Zn3V2O8 (Cmce)
functional: hybrid DFT (HSE06)
enthalpy of formation: -2.02 eV atom⁻¹

dimanganese phosphide (P4/nmm, #129), in the unit cell of Mn₂As
functional: LAK
DOS near EF (about ±0.2 eV): 0.629 states/eV per atom
spin polarization near the Fermi level: -27.05 %
largest local magnetic moment (spin contribution): 4.101 μB
experiment: unstrained Mn2P (hexagonal, P-62m): ordered moment = 0.02 μB (for Mn, 4.2 K, Mn I site)

LaNi (P21/m)
functional: DFT (PBEsol)
calculated band-gap energy: 0.00 eV
experiment: LaNi (Cmcm): band gap = 0 eV (a metal, no gap)

Rb₄PdPtH₄ (Cmmm, #65)
functional: PET-MAD-S 1.6 (machine-learned potential)
enthalpy of formation: -0.30 eV atom⁻¹